Within r²SCAN+rVV10, zinc blende GaN with As on 4.17% of the anion sites (stress-free, Ga48N46As2 cell) (remark: not checked against measurements) is found to have an a-axis lattice constant of 4.536 Å.
Within DFT-r2SCAN, zinc blende Zn0.67Mg0.33O with S on 4.17% of the anion sites (stress-free, one quasi-random Zn32Mg16O46S2 cell) (remark: not checked against measurements) is found to have an a-axis lattice constant of 4.586 Å.
perovskite-phase BaTiO3 with Ca occupying 4 of the Ba sites and Hf occupying 4 of the Ti sites in 8 formula units (one quasi-random cell, stress-free, space group P1, pseudocubic axes a ≤ b ≤ c) was studied in DFT-PBEsol (remark: not checked against measurements), where its a-axis lattice constant equals 3.969 Å, its unit cell parameter b equals 3.993 Å, its length of lattice vector c equals 4.054 Å and its cell volume per formula unit equals 64.24 Å^3.
layered hexagonal Al0.75Sc0.25N, held flat, with Zr substituted on 6.25% of cation sites and 2.08% of cation sites left vacant for charge compensation (clamped to the wurtzite phase's (0001) plane at -3% biaxial strain, one quasi-random Al32Sc12Zr3N48 cell) was studied in DFT-PBEsol (remark: not checked against measurements), where its a-axis lattice constant equals 3.185 Å and its unit-cell dimension along the c axis equals 4.650 Å.
zinc blende BeO doped with 4.17% Mg on the cation sites (stress-free, one quasi-random Be46Mg2O48 cell) was studied in r²SCAN+rVV10 (remark: not checked against measurements), where its a-axis lattice constant equals 3.824 Å.
polar Pca2₁ HfO2 with cation-site fractions of 6.25% Y and 3.12% Mo (stress-free, one quasi-random Hf29Y2MoO64 cell) was studied in DFT-PBEsol (remark: not checked against measurements), where its a-axis lattice constant equals 5.241 Å, its b-axis lattice parameter equals 5.033 Å and its unit-cell dimension along the c axis equals 5.057 Å.
polar orthorhombic (Pca21) Hf0.25Zr0.75O2 with Sr on 6.25% of the cation sites and compensating vacancies on 3.12% of the O sites (stress-free, one quasi-random Zr23Hf7Sr2O62 cell) was studied in DFT (LDA) (remark: not checked against measurements), where its a-axis lattice constant equals 5.227 Å, its b-axis lattice parameter equals 5.011 Å and its unit-cell dimension along the c axis equals 5.073 Å.
layered hexagonal (held flat) AlN with Y on 8.33% of the cation sites (clamped to the wurtzite phase's (0001) plane at -2% biaxial strain, one quasi-random Al44Y4N48 cell) was studied in DFT (LDA) (remark: not checked against measurements), where its a-axis lattice constant equals 3.086 Å and its unit-cell dimension along the c axis equals 4.579 Å.